DFT results

Y₂N (R3̄m, no. 166) was studied in rev-vdW-DF2, where its theoretical density equals 5.15 g/cm3, its formation energy with respect to competing phases equals 61 meV per atom and its DOS(EF) equals 0.71 per eV per atom.